A neutral V vacancy in V2ZnN in P63/mmc (32-atom cell) was studied in r2SCAN meta-GGA, where its average outward displacement of the defect's nearest neighbors equals -0.015 Å and its maximum host-atom displacement equals 0.060 Å.

A neutral In monovacancy (site 1 of 6) in In$_6$NPAs$_4$ in #6 (24-atom simulation cell) was studied in r2SCAN meta-GGA, where its average outward displacement of the defect's nearest neighbors equals -0.190 Å and its maximum host-atom displacement equals 1.174 Å.